First-principles data

| Crystal | Functional | Nearest surface Ir distance from adsorbate B [angstrom] | F–B bond length in the adsorbate [angstrom] |
|---|---|---|---|
| BF2 adsorbed on Ir(100) | rev-vdW-DF2 | 2.08 | 1.34 |